DFT results

crystal; symmetry; system; theory; remark; result; expt.
Te-I; -; P at a substitutional site (P_{Te}), 1/27 substitution; PBE+D3(BJ); -; "lattice constant a 4.273 Å; lattice constant c 5.861 Å; mean distance from the doped site to its 2 nearest neighbours 2.618 Å; change in volume per atom -1.918 %"; -
W2Mo2S5Se3; Cm; -; r²SCAN+D3(BJ); -; mean spacing of the layers 6.325 Å; -
InAlCO; P3m1; -; DFT (PBEsol); doubtful; density of states within about 0.4 eV of the Fermi level 0.113 states/eV per atom; -
Hf2MoWO10; Cm; -; DFT (PBE); -; "density 6.756 g/cm³; mean distance to the nearest neighbour 1.895 Å; lattice constant a 7.881 Å; lattice constant b 7.621 Å; lattice constant c 6.611 Å; β of the conventional cell 99.42 °"; -
GeGaSbTe4; R3m; -; rev-vdW-DF2; -; volume 28.9 Å³ per atom; -
ordered Mg0.5Cd0.25Zn0.25O; P4mm, tetragonal; (110) face, 4.4 Å thin film; DFT (PBEsol); -; ionization potential 5.04 eV; -
Pd-Ni compound PdNi2; P-3m1, trigonal; (11-20) face, 6.5 Å thin film; DFT (PBEsol); -; work function 4.69 eV; -
scandium aluminum oxide (ScAlO3); R3c, rhombohedral; -; MACE-MPA-0 (machine-learned potential); -; bulk modulus 180 GPa; ScAlO3 (orthorhombic perovskite, Pnma): bulk modulus 218 GPa (298 K)